Computed values

With HSE06, we obtain for N on O's site with added H near the interface of amorphous SiO2 on amorphous InGaZnO4 (model 2) (3.5 Å into the amorphous InGaZnO4 from interface 2) (remark: one site in one model; a metastable level; the passivant doesn't stay bonded at the defect; includes a wider rearrangement of the stack; an unsure charge correction; its depth differs with its charge; this method missed its lab check) a thermodynamic charge-state transition energy (+6/+5) measured from the valence band top of amorphous InGaZnO4 of 1.15 eV and a thermodynamic charge-state transition energy (+4/+3) measured from the valence band top of amorphous InGaZnO4 of 1.30 eV.